DFT results

[PBE] ordered Cd0.25Hg0.25Zn0.5Se [Pm, no. 6]: E_mix (ref. CdZnSe2 and HgZnSe2, both R3m) = 0.608 meV/atom